gas-phase dissociative ionization e⁻ + GaCl(NEt2) → Ga(NEt2) + Cl⁺ + 2 e⁻ by PBE0-D3(BJ)//ωB97X-D3(BJ) (remark: not checked against measurements) -> minimum energy thermochemically required for the reaction at 0 K 15.52 eV
the gas-phase dissociative electron attachment e⁻ + CH2NHMe → MeN=CH2 + H⁻, parent molecule: methylaminomethyl radical by r2SCAN-D4//ωB97X-D3(BJ) (remark: not checked against measurements) -> minimum energy thermochemically required for the reaction at 0 K 0.97 eV
dissociative electron attachment to gas-phase RuI$_2$ yielding I⁻ and RuI by CCSD(T)//ωB97X-D3(BJ) (remark: not checked against measurements) -> minimum energy thermochemically required for the reaction at 0 K -0.20 eV
gas-phase dissociative electron attachment e⁻ + IrCp(C2Me2)(CO) → Ir(C2Me2)(CO) + Cp⁻, C2Me2: 2-butyne by r2SCAN-D4//ωB97X-D3(BJ) (remark: not checked against measurements) -> minimum energy thermochemically required for the reaction at 0 K 1.86 eV
the gas-phase dissociative electron attachment e⁻ + AlMe2(NHtBu) → AlMe(NHtBu) + CH3⁻ by B2GP-PLYP-D3(BJ)//ωB97X-D3(BJ) (remark: not checked against measurements) -> minimum energy thermochemically required for the reaction at 0 K 3.51 eV
gas-phase dissociative electron attachment e⁻ + Si(SiMe3)Cl3 → SiCl3⁻ + SiMe3 by B2GP-PLYP-D3(BJ)//ωB97X-D3(BJ) (remark: not checked against measurements) -> minimum energy thermochemically required for the reaction at 0 K 0.73 eV
electron ionization of gaseous RuH with loss of a neutral hydrogen atom to leave Ru⁺ + 2e⁻ by r2SCAN-D4//ωB97X-D3(BJ) (remark: not checked against measurements; includes a large, rough spin-orbit shift; an atom's spin-orbit lowering may be too small) -> minimum energy thermochemically required for the reaction at 0 K 10.22 eV
gas-phase ion-pair process e⁻ + GeF(OH) → GeF⁺ + OH⁻ + e⁻ by PBE0-D3(BJ)//ωB97X-D3(BJ) (remark: not checked against measurements) -> minimum energy thermochemically required for the reaction at 0 K 10.48 eV